Simulation summary

## Ag1 Al1 Cs2 F6 [Fm-3m]
evGW0 results
calculated electronic band gap: 8.12 eV

## titanium triselenide [P2_1/m]
G₀W₀@HSE06 with spin-orbit coupling results
signed inversion gap at the G0W0 level (negative when bands are inverted): 1.18 eV
classification margin from one-shot GW: 1.18 eV

## Cu1 S1 Sm2 [Cmcm]
r2SCAN+rVV10 results
remark: 4f levels left out
calculated electronic band gap: 0.00 eV

## GdPdZn2 [Cmcm]
DFT (r2SCAN) results
mass density: 8.90 g/cm3
energy relative to competing phases: 11 meV/atom
cohesive energy Ec: 3.36 eV per atom
DOS(EF): 0.51 per eV per atom

## monoclinic manganese(II) metavanadate
r2SCAN+U+rVV10 results
E_f: -2.32 eV per atom
experiment: formation enthalpy = -477.9 kcal/mol (298 K, calorimetry)

## Ir1 Sb1 Te1 [P2_13]
DFT (r2SCAN) results
shear modulus μ: 89 GPa
Young modulus: 218 GPa

## monoclinic As2Se3 [P21/c]
r2SCAN+rVV10 results
mass density: 4.91 g/cm3
energy relative to competing phases: -34 meV/atom
cohesive energy Ec: 2.98 eV per atom
experiment: density = 4.85 g/cm³ (monoclinic, single crystal, 293 K); As2Se3 (phase not stated): cohesive energy = 2.93 eV per atom (heats of formation)

## Rb3BS3 [P21/c]
r2SCAN+rVV10 results
E_f: -1.23 eV per atom

## trisodium hexahydroaluminate [P2_1/c]
the RPA on a reaction (on r2SCAN's orbitals) results
mean ΔE_RPA for complete H2 loss: 0.96 eV per molecule

## HoGaO3 [Pnma]
HSE06, without spin-orbit coupling results
remark: 4f levels left out
calculated absorber band gap in the cell: 5.81 eV

## Fe2 Mn1 [Cmcm]
DFT (r2SCAN) results
remark: the magnetic order is undecided
largest site-resolved magnetic moment: 3.61 μ_B
magnetic polarization J: 2.78 T
spin polarization ratio at the Fermi energy (absolute value): 52 %

## calcium hexafluorophosphate [P-4m2]
r2SCAN+rVV10 results
net spin moment: 0.00 μB/atom

## disodium telluride [Fm-3m]
r2SCAN+rVV10 results
shear modulus μ: 12 GPa
Young modulus: 31 GPa

## ZrAsTe [Immm]
r2SCAN+rVV10 results
shear modulus μ: 65.8 GPa
Young modulus: 158 GPa

## rocksalt tantalum monocarbide [Fm-3m]
DFT (r2SCAN) results
direction-averaged CLTE at 300 K (full QHA with r2SCAN): 6.2 ppm/°C
proportion of the positive part of the thermal expansion coefficient α at 300 K cancelled by phonons with Grüneisen parameter γ < 0, from the r2SCAN functional: 0.00 %
experiment: linear thermal expansion coefficient = 6.29 10⁻⁶/K (fcc)

## Ag1 Cu2 Mn1 [Fm-3m]
DFT (r2SCAN) results
largest site-resolved magnetic moment: 4.05 μ_B
magnetic polarization J: 0.00 T
spin polarization ratio at the Fermi energy (absolute value): 0.00 %
ferromagnetic stabilization energy relative to the lowest competing magnetic order: -17 meV per magnetic atom

## silver(II) hexafluoroantimonate [P-1]
hybrid DFT (HSE06) results
calculated electronic band gap: 2.92 eV

## elpasolite (dipotassium sodium aluminum hexafluoride)
diffusion Monte Carlo on cohesion (with LDA's fixed nodes, against r2SCAN) results
cohesive energy correction ΔE_coh from diffusion quantum Monte Carlo: 0.05 eV per atom

## CdZn7Se8 [F-43m]
hybrid DFT (HSE06) results
calculated electronic band gap: 2.15 eV

## O20 Sb12 Zr1 [I23], (211) face
DFT (r2SCAN) results
remark: perhaps lowered by a distortion
γ_surf: 0.23 J/m²

## O1 Os1 Sc3 [Cmcm]
DFT (r2SCAN) results
net spin moment: 0.00 μB/atom

## Ba1 In3 Ir2 [P6/mmm]
r2SCAN+rVV10 results
calculated electronic band gap: 0.00 eV

## Co5 Ga4 Mn1 [R-3m]
DFT (r2SCAN) results
calculated electronic band gap: 0.00 eV

## breyite (monocalcium silicate)
hybrid DFT (HSE06) results
calculated electronic band gap: 6.65 eV

## M'-yttrium orthotantalate
DFT (r2SCAN) results
mass density: 7.53 g/cm3
energy relative to competing phases: -67 meV/atom
cohesive energy Ec: 7.47 eV per atom
experiment: YTaO4 (M' monoclinic, P2/c): density = 7.55 g/cm³ (lightly doped phosphor)

## O11 Ra4 Ta4 [P4/mmm]
DFT (r2SCAN) results
mass density: 10.57 g/cm3
energy relative to competing phases: 159 meV/atom
cohesive energy Ec: 6.47 eV per atom
DOS(EF): 0.21 per eV per atom

## spinel LiTi2O4 [Fd-3m], (311) face
DFT (r2SCAN) results
γ_surf: 1.27 J/m²

## Sr3Al2O6 [P21/c]
DFT (r2SCAN) results
shear modulus μ: 50 GPa
Young modulus: 123 GPa

## calcium monoaluminate [P2_1/m], (101) face
DFT (r2SCAN) results
γ_surf: 1.22 J/m²

## Ca1 Na1 P1 [F-43m]
DFT (r2SCAN) results
net spin moment: 0.00 μB/atom

## Cu2 Rb1 S3 [Cmcm]
r2SCANh results
E_f: -0.57 eV per atom

## Ba3Nb2O2(PO4)4 [P-1]
hybrid DFT (HSE06) results
calculated electronic band gap: 4.99 eV